First-principles data

compound	symmetry	method	remark	result
SrHgSi	#194	BEEF-vdW	without LO-TO splitting	highest-frequency Γ mode without LO–TO splitting 235 cm-1
Zr6AlGa2C3	#12	PET-OMAD-S (machine-learned potential)	-	transverse acoustic velocity v_T in polycrystalline form 3.470 km/s; Debye temperature (elastic) 448.8 K